Computed values

Within scalar-relativistic PBE0, an isolated neutral Zn–Os atom pair (lowest electronic state found, relative to the separated-atom limit) (remark: not checked against measurements) is found to have a potential energy of interaction with the atoms 0.35 Å apart of 7950.1 eV, a potential energy of interaction with the atoms 0.4 Å apart of 5381.3 eV, a potential energy of interaction with the atoms 0.45 Å apart of 3775.2 eV, a potential energy of interaction with the atoms 0.5 Å apart of 2714.0 eV, a potential energy of interaction with the atoms 0.6 Å apart of 1434.6 eV and a potential energy of interaction with the atoms 0.7 Å apart of 779.1 eV.
an isolated neutral Fe–I atom pair (lowest electronic state found, relative to the separated-atom limit) was studied in scalar-relativistic Hartree-Fock (remark: not checked against measurements), where its potential energy of interaction with the atoms 1.3 Å apart equals 49.92 eV, its potential energy of interaction with the atoms 1.4 Å apart equals 33.26 eV, its potential energy of interaction with the atoms 1.5 Å apart equals 22.25 eV, its potential energy of interaction with the atoms 1.6 Å apart equals 14.85 eV, its potential energy of interaction with the atoms 1.8 Å apart equals 5.921 eV and its potential energy of interaction with the atoms 2 Å apart equals 1.340 eV.